{"formula": "L21 ErCu2In", "xc": "DFT (r2SCAN)", "Er 5d PDOS at EF (states/eV/Er atom)": 0.65, "Cu 3d PDOS at EF (states/eV/Cu atom)": 0.084, "In 5s PDOS at EF (states/eV/In atom)": 0.016, "In 5p PDOS at EF (states/eV/In atom)": 0.31}
{"formula": "K2Cu3ZrF12", "sg": "C2", "xc": "r2SCAN+U", "3p orbital population per K atom (occupied states)": 6.0, "K 3p-band center vs. VBM (occupied states) [eV]": -11.34, "3d orbital population per Cu atom (occupied states)": 9.1, "Cu 3d-band center vs. VBM (occupied states) [eV]": -2.42, "4d orbital population per Zr atom (occupied states)": 1.5, "Zr 4d-band center vs. VBM (occupied states) [eV]": -3.84}
{"formula": "Zr2FeNiSb2", "sg": "R3m, no. 160", "xc": "DFT (r2SCAN)", "average atomic basin volume of zirconium from Bader analysis [Å3]": 14.9, "average atomic basin volume of iron from Bader analysis [Å3]": 15.5, "average atomic basin volume of nickel from Bader analysis [Å3]": 16.0, "average atomic basin volume of antimony from Bader analysis [Å3]": 25.9}
{"formula": "Li4Sm3DyTe8", "sg": "R-3m, no. 166", "xc": "r2SCAN+rVV10", "average volume per atom [A^3/atom]": 29.1}
{"formula": "CaZnPb", "sg": "P63/mmc", "xc": "DFT (r2SCAN)", "formation energy from the elements [eV/atom]": -0.45}
{"formula": "Cs3TlCa2Br9", "sg": "P-3m1, no. 164", "xc": "r2SCAN+rVV10 shifted to the HSE06 gap", "static index of refraction (electronic only)": 2.00, "electronic part of the relative permittivity (εel)": 4.00, "real refractive index (589 nm)": 2.00, "birefringence Δn at long wavelengths": 0.278, "Δn(589 nm)": 0.074, "direct absorption edge (α = 1 μm⁻¹) [eV]": 0.85}
{"formula": "PuVCl6", "sg": "C2/m, no. 12", "xc": "r2SCAN+U+rVV10", "net magnetic moment μ [μ_B/atom]": 0.88}
{"formula": "Cu2Ag5", "sg": "I4/mmm", "xc": "DFT (r2SCAN)", "real part of the dielectric function at 633 nm": -15, "imaginary part of the dielectric function at 633 nm": 2.9}
{"formula": "Pt2CuGe4", "sg": "R-3m", "xc": "DFT (r2SCAN)", "DOS at EF with SOC [per eV per atom]": 0.35}
{"formula": "Ta13Nb3", "sg": "Amm2, no. 38", "xc": "DFT (r2SCAN)", "resistivity–mean free path product along the worst axis [×10⁻¹⁶ Ω m²]": 4.80}
{"formula": "GdCrS3", "sg": "Pnma, no. 62", "xc": "DFT (r2SCAN)", "largest sphere-integrated spin magnetisation [Bohr magnetons]": 7.00}
{"formula": "FeCr2Te4", "sg": "C2/m, no. 12", "xc": "hybrid DFT (HSE06)", "calculated Eg [eV]": 0.00}